Calculated properties

compound & symmetry & system & theory & remark & result \\
\hline
amorphous gallium-zinc oxide (1:2 Ga:Zn) & - & O atom (bonded to 1 Ga and 4 Zn; to 4 Zn without the defect; 3.32 Å from the defect) at an O vacancy (charge 0; the missing O was bonded to 4 Zn; nearest metals Zn at 1.5 Å, Zn at 1.6 Å, Zn at 1.9 Å, Zn at 2.2 Å and Zn at 3.1 Å) & r2SCAN & such values missed their lab check; a learned potential made the glass; the sign means little, as η is near 1 & electric quadrupole coupling constant C_Q of the O-17 nucleus -1.18 MHz; η (EFG) 0.95 \\
Cl_O in amorphous In-Ga-Zn-O (In:Ga:Zn = 2:1:1) & - & - & r2SCAN & a learned potential made the glass; not checked against measurements; a lower hop is often missed; one hop doesn't show how mobile it is & std. dev. over sites of the minimum single-hop Cl migration energy, charge state +1 0.65 eV \\
amorphous indium-gallium oxide (1:1 In:Ga) & - & O atom (bonded to 1 In and 2 Ga at 1.83 to 2.21 Å), defect-free, quenched sample 6 & r2SCAN & such values missed their lab check; a learned potential made the glass & electric quadrupole coupling constant C_Q of the O-17 nucleus 6.69 MHz; η (EFG) 0.33 \\
acetylacetone (enol) adsorbed on graphite(0001) & - & coverage 0.77 per nm², intact & r²SCAN+rVV10 & - & q_ads (Bader, net) -0.01 e; ΔΦ -0.12 eV \\
an adlayer of CO on Al/Ru-terminated RuAl(110) & - & 1.01 nm² cell & rev-vdW-DF2 & not checked against measurements & average E_ads at 1.0 adsorbates/nm², negative for exothermic adsorption -2.26 eV; average E_ads at 3.9 adsorbates/nm², negative for exothermic adsorption -2.31 eV; average E_ads at 5.9 adsorbates/nm², negative for exothermic adsorption -2.31 eV; average E_ads at 7.9 adsorbates/nm², negative for exothermic adsorption -2.27 eV; average E_ads at 8.9 adsorbates/nm², negative for exothermic adsorption -2.13 eV; average E_ads at 9.9 adsorbates/nm², negative for exothermic adsorption -2.01 eV \\
OH-terminated α-cristobalite SiO2(101) with 4.9 OH nm⁻² as single silanols & - & reaction O-H* + SiCl4 + pyridine → O-SiCl3* + pyridine·HCl (first ligand exchange), 1.63 nm² cell & HSE06-D3(BJ)//r²SCAN+rVV10 & r2SCAN+rVV10 missed its lab check on barriers & barrier height ΔE‡ referenced to the adsorbed reactant state 0.68 eV; TS energy relative to isolated reactants -0.80 eV; reverse activation barrier E_a,r with respect to the adsorbed products 1.44 eV; overall kinetic barrier (largest E_later − E_earlier over all pairs of states, counting desorption) 1.31 eV \\
amorphous gallium-zinc oxide (5:1 Ga:Zn) & - & O atom (bonded to 3 Ga; 2.62 Å from the defect) at an O vacancy with one H 2.0 Å away (charge -1; as H on metal; the missing O was bonded to 3 Ga; the metals nearest to the vacant site are Ga at 1.2 Å, Ga at 1.5 Å, Ga at 2.9 Å, Ga at 3.3 Å and Ga at 3.5 Å) & HSE06 on r²SCAN geometries & such values missed their lab check; a learned potential made the glass; metals trap two of the electrons; includes a lasting rearrangement of the glass & electric quadrupole coupling constant C_Q of the O-17 nucleus 5.45 MHz \\
amorphous In-Zn oxide (In:Zn = 5:1) & - & O atom (bonded to 4 In; to 3 In without the defect; 2.73 Å from the defect) at an O vacancy holding one H (charge -1; as H on metal; the missing O was bonded to 4 In; nearest metals In at 1.7 Å, In at 2.4 Å, In at 2.4 Å, In at 2.8 Å and Zn at 3.4 Å) & HSE06 on r²SCAN geometries & such values missed their lab check; a learned potential made the glass; metals trap two of the electrons, and in HSE06 such forms are almost never as stable as charge +1 & electric quadrupole coupling constant C_Q of the O-17 nucleus -2.18 MHz \\
rutile GeO2 & P42/mnm & Al on Ge's site next to a vacancy of O, in its lowest form at each charge & HSE06 & its two charges lie on unlike sites or axes; not checked against measurements & CTL (+1/-1) referenced to the valence band edge, cell volume changed hydrostatically by -1.5% 2.962 eV; CTL (+1/-1) referenced to the valence band edge, cell volume changed hydrostatically by +1.5% 2.950 eV; CTL (+1/-1) referenced to the valence band edge, -2% in-plane biaxial strain on (001) 3.085 eV; CTL (+1/-1) referenced to the valence band edge, +2% in-plane biaxial strain on (001) 2.865 eV; ε(+1/-1) − E_VBM under [100] uniaxial stress at -1% strain 2.979 eV; ε(+1/-1) − E_VBM under [100] uniaxial stress at +1% strain 2.947 eV \\
bare amorphous Al2O3 substrate & - & surface Al atom (bonded to 3 O, and to C of the adsorbate; 0.3 Å below the adsorbate-free surface's top heavy atom) beside intact adsorbed CO, coverage 0.90 per nm² & r²SCAN ΔSCF on r²SCAN+rVV10 geometries & one small patch, and a learned potential made the glass & E_B(Al 2p3/2) − E_B(substrate Al 2p3/2) -0.24 eV; initial-state Al 2p3/2 chemical shift referenced to the substrate signal -0.63 eV; Al 2p3/2 core-level shift from the substrate line (final-state part only) 0.39 eV \\
gas-phase reaction between SiCl4 and SiHCl yielding the insertion product SiHCl2SiCl3 & - & - & ωB97M-V//ωB97X-D3(BJ) & - & H(products) − H(reactants) at 298 K -178.9 kJ/mol; free enthalpy of reaction Δ_rG at 100 °C and 1 bar -121.9 kJ/mol; free enthalpy of reaction Δ_rG at 200 °C and 1 bar -105.5 kJ/mol; free enthalpy of reaction Δ_rG at 300 °C and 1 bar -89.2 kJ/mol; free enthalpy of reaction Δ_rG at 400 °C and 1 bar -72.8 kJ/mol \\
W & Pm-3n & dissolved Pd & optB86b-vdW on r²SCAN geometries & the same calculation in r2SCAN missed its lab check & equilibrium E_a for interstitial diffusion, from the ground-state site 7.08 eV \\
gas-phase dissociation WCl5(OtBu) → WCl4(OtBu) + Cl & - & - & PBE0-D3(BJ)//ωB97X-D3(BJ) & not checked against measurements & bond dissociation energy at 0 K 2.35 eV \\
Aurivillius-phase SrBi2Ta2O9 & Cmc2_1 & Mn on the Bi site & HSE06 & less sure for a partly filled d or f shell; the host's gap is unsure; this method missed its lab check & (0/-) acceptor level above the valence band 2.45 eV; (0/-) acceptor level below the conduction band 1.31 eV \\
Si dangling bond (two O neighbors and one Si neighbor) near the interface between SiO2 and Si0.75Ge0.25(110) pseudomorphically strained to Si & - & 1.4 Å into the amorphous SiO2 from interface 1, total charge 0, reaction: Si-Cl + H2O → Si-OH + HCl & HISS & one path at one site in one model; not checked against measurements & E(initial) w.r.t. isolated passivated site (q = 0) + gas-phase H2O -0.15 eV; product-state energy referenced to the isolated neutral passivated defect and gaseous H2O -0.16 eV \\
substitutional Ga on an As site near the Al2O3/GaAs(001) interface with As-terminated GaAs & - & 9.4 Å into the GaAs from interface 2, the lower As-terminated (001) face of GaAs against Al2O3, at a site bonded to 4 Ga & HSE06 & one site in one model & total spin magnetization in charge state -1 1 μB; shortest bond distance from the Ga atom, to a neighboring Ga, charge state -1 2.385 Å; IAO charge of the Ga atom, charge state -1 -0.28 e; highest Hirshfeld atomic spin density, on Ga, q = -1 0.22 μB \\
fluorinated m-ZrO2(-111) with 18.0 F/nm² & - & ligand transfer F* + B(CH3)3 → CH3* + BF(CH3)2, which hands CH3 to a top Zr atom (originally bonded to 5 F and 3 O), 1.33 nm² cell & rev-vdW-DF2//r²SCAN+rVV10 & not checked against measurements; the starting site has a lower form; the surface is metastable, as it has a lower form & adsorption energy before reaction (negative if bound) -0.32 eV; overall reaction energy, separated reactants to separated products 0.73 eV; energy change from the separated reactants to the products as adsorbed, desorption not included 0.65 eV; E_des(product) 0.07 eV \\
wurtzite GaN & P63mc & Au on Ga's site, charge -1, spin 1/2, about C3v symmetry, nucleus: Ga with 4 N at 1.88 to 1.96 Å, 3.21 Å from the atom with the most spin, mean of 6 alike & PBEsol on HSE06 geometries & the isotropic part lacks core polarization & isotropic hf interaction constant a of ⁶⁹Ga -4.62 MHz; axial hyperfine coupling constant b of ⁶⁹Ga (with A∥ = a + 2b) 0.35 MHz \\
clean (001) surface of monoclinic WO3 & - & ordered monolayer of the thiol C7H8S (R-SH → RS* + H*, R = benzyl, H* on a surface anion) & optB88-vdW on rev-vdW-DF2 geometries & not checked against measurements; a small difference, which magnifies errors; at one density or more, protons moved, so the layer isn't quite the equation's product & incremental reaction energy per added molecule (1.84 → 3.69 nm⁻², negative if exothermic) -1.8 eV \\
amorphous multicomponent oxide with In, Ga and Zn cations in a mole ratio of 3:2:1 & - & O atom (of a hydroxyl; neighbours Ga at 1.93 Å (which has 4 O), In at 2.33 Å (6 O), In at 2.60 Å (6 O); H at 0.973 Å; 0.97 Å from the defect) at interstitial H (charge +1; as a hydroxyl; nearest metals Ga at 2.4 Å, Zn at 2.7 Å, In at 2.7 Å, Ga at 2.8 Å and In at 3.2 Å), 1 eV broadening, energy scale calibrated to ZnO's measured peak & LAK with a full core hole on r²SCAN geometries & not checked against measurements; a learned potential made the glass & O K-edge XAS peak cross-section (1st of 4 peaks) 1.49 Mb; O K-edge XAS intensity at the top of peak 2 of 4 (as a cross section) 1.13 Mb; O K-edge XANES peak cross-section (peak 3 of 4) 0.34 Mb; O K-edge XAS peak cross-section (peak 4 of 4) 0.37 Mb \\
hexagonal Os & P6_3/mmc & isolated 0.65 nm thick (0001) slab, 3 atomic layers, with 7.7 F atoms/nm² adsorbed in an ordered layer on the top face & r2SCAN & - & DOS at E_F per conductor atom 0.527 states/(eV atom) \\
cubic ZrC & Fm-3m & Co solute, rich limits set by the pure elements or spontaneous vacancies, ignoring other compounds & r2SCAN & this method missed its lab check; this route is in doubt & equilibrium activation energy Q for diffusion via Zr vacancies in the Zr-rich limit, measured from its lowest-energy site 10.88 eV; C-rich equilibrium activation enthalpy of diffusion via V_Zr, with its most stable site as the zero of energy 8.11 eV \\
Zr2Al2O7 (amorphous) & - & reaction Al-O + H2 → Al-H + H-O of one molecule with one Al-O bond, at one 2.08 Å bond picked as typical, with the attacked Al bonded to 5 O, and the leaving O to 2 Al and 2 Zr at angles of 91°, 94° and 109° to the bond & PBE0-D3(BJ) on r²SCAN+rVV10 geometries & barely checked against measurements; a learned potential made the glass; other bonds change too; probably about 0.2 eV too low, to judge by coupled cluster on molecules; the search is unsure in glasses with a metal; a higher saddle may lie on the way & E_TS (vs. free gas + empty glass) 1.78 eV; E_act with respect to the molecule's most favorable state next to the bond 1.00 eV \\
AlH3Cl(ads) → AlH3(ads) + Cl(ads) on Al-terminated NiAl(100) & - & - & rev-vdW-DF2 & this method puts whole depositions too far uphill & reaction energy with each species adsorbed separately -0.17 eV \\
fluorinated monoclinic HfO2(-111) surface (18.3 F/nm²) & - & surface Hf atom (bonded to 3 O and 4 F, and to S of the adsorbate; 2.1 Å below the adsorbate-free surface's top heavy atom) beside intact adsorbed MeSH, coverage 0.76 per nm² & HSE06 ΔSCF on r²SCAN+rVV10 geometries & its lab check passed, but had no case like this; the surface is metastable, as it has a lower form; a bond of the surface opens; less sure for a transition metal in a compound & E_B(Hf 4f7/2) − E_B(substrate Hf 4f7/2) 0.91 eV \\
the gas-phase ion-pair formation e⁻ + WCl4(OiPr)2 → WCl4(OiPr)⁻ + OiPr⁺ (rearranged) + e⁻ & - & - & PBE0-D3(BJ)//ωB97X-D3(BJ) & not checked against measurements & thermochemical threshold E_th(0 K) 5.89 eV \\
(111)B-oriented GaAs with a clean 2×2 surface & - & reaction H2O(g) → OH* + H* (dissociative adsorption) at two atoms of one trimer (bare As and bare As), 1.66 nm² cell & ωB97M-V//r²SCAN+rVV10 & r2SCAN+rVV10 missed its lab check on barriers & forward reaction barrier from the adsorbed state 2.85 eV; E_TS relative to separated reactants 2.59 eV; energetic span of the reaction path (largest rise from any state to a later one) 2.85 eV \\
bare Si(100) slab with p(2×2) dimer buckling & - & surface Si atom (bonded to 3 Si, and to Si of the adsorbate; 0.4 Å below the adsorbate-free surface's top heavy atom) beside reacted SiH2(NHtBu)2 (split into C8H21N2Si (on Si) and H (on Si)), coverage 0.42 per nm² & r²SCAN+rVV10 & other products may be lower & lower end of the Si–Si bond-length range 2.34 Å; longest Si–Si bond 2.39 Å; bond distance r(Si–Si) to the adsorbate 2.33 Å \\
sp²-bonded amorphous BN & - & reaction B-N + HBr → B-Br + H-N of one molecule with one B-N bond, at one 1.45 Å bond picked for a low transition state, with the attacked B bonded to 3 N, and the leaving N to 3 B at angles of 112° and 115° to the bond & r²SCAN on r²SCAN+rVV10 geometries & the same calculation in r2SCAN+rVV10 missed its lab check on reaction energies; the glass is a bond-switching model; the molecule splits at another bond first; the attacked bond doesn't fully break & ΔE_r with respect to the isolated gas molecule and the empty glass host (exothermic if < 0) -0.55 eV \\
unmodified tantalum (110) & - & ordered monolayer of the thiol C12H23F3S (R-SH → RS* + ½ H2, R = 12,12,12-trifluorododecyl), 3.26 molecules per nm², 1 per cell & r²SCAN+rVV10 on rev-vdW-DF2 geometries & not checked against measurements & energy of reaction per attached molecule starting from the unfunctionalised substrate and the gas (negative if downhill) -4.32 eV; work function of the unfunctionalized surface 5.00 eV \\
wurtzite-type AlN containing O at 6.25% of anion sites and charge-balancing cation vacancies at 2.08% of cation sites & - & (0001) film at 0% biaxial strain, Al47N45O3 cell & r²SCAN+rVV10 & - & average biaxial film stress σ_f (compressive negative) -0.1 GPa \\
vacant N site with H introduced at the defect near the boundary between Si2N2O and (001)-oriented Si & - & 0.2 Å into the Si from interface 1 & TASK & one site in one model; shallow levels aren't counted; the defect moves or rebonds away from this site; includes a wider rearrangement of the stack & stable charge state throughout the Si band gap 0.00 e \\